Calculated properties

According to r²SCAN+rVV10, the band of the Mo-O stretch of O bonded to Hf and Mo (mixed with the wag of NH2 bonded to two Hf; one mode per cell) at the reacting site after the step N-H* + MoO2Cl2 → N-MoO2Cl* + HCl on monoclinic HfO₂(001) surface after amination, with 3.8 bridging NH₂ per nm² and 3.8 bridging OH per nm² (1.1 nm² surface cell) (remark: such values missed their lab check in r2SCAN+rVV10; the product may have lower forms) has a harmonic wavenumber of 797 cm-1. At the PBEsol level, the band of the O-H stretch of OH bonded to Hf (mixed with the O-H stretch of OH bonded to Hf and In; one mode per cell) at the reacting site after the step Hf-O-H* + InMe3 → Hf-O-InMe2* + CH4 (earlier: HfCl4 binds at O-H and loses Cl as HCl, then H2O replaces the grafted group's Cl with OH, releasing HCl (three times)) on α-cristobalite SiO₂(101) with a single-silanol density of 4.9 nm⁻² (1.6 nm² surface cell) (remark: such values missed their lab check in r2SCAN+rVV10; noisy force constants; the product may have lower forms) shows a harmonic wavenumber of 3749 cm-1. According to PBEsol, the band of the rock of SiH3 bonded to O (mixed with the skeletal bend at SiH3 bonded to O; 2 modes per cell) at the reacting site before the step O-SiH3* + H2O → O-SiH2(OH)* + H2 (earlier: SiH3(NiPr2) binds at O-H and loses NiPr2 as HNiPr2) on amorphous InGaZnO₄ slab bearing 6.9 OH per square nanometer of surface (1.2 nm² surface cell) (remark: such values missed their lab check in r2SCAN+rVV10; one small patch, and a learned potential made the glass) has a harmonic wavenumber (intensity-weighted mean) of 693 cm-1. According to r²SCAN+rVV10, the band of the symmetric Si-C stretch of CH bonded to three Si (mixed with the Si-P stretch of PH2 bonded to Si; one mode per cell) at the reacting site after the step PH3(g) → PH2* + H* (at the two atoms of one dimer (bare Si and bare C)) on clean Si(001)-2×1 (2.4 nm² cell) (remark: the product may have lower forms; less sure, as it couples to atoms that were held) has a harmonic wavenumber of 490 cm-1.